Calculated properties

We ran RPA@r²SCAN on HfAlC2 in P4/mmm and found that its ΔE_f is -0.1 eV atom⁻¹.